First-principles data

CoMn5O4 (P4mm) / DFT-r2SCAN (remark: the magnetic order is undecided) / net moment 0.53 μB/atom
Zr3RuC (P4/mmm) / DFT-PBEsol / density 7.77 g/cm³ / energy above competing phases 81 meV/atom / states at Fermi level 0.74 per eV per atom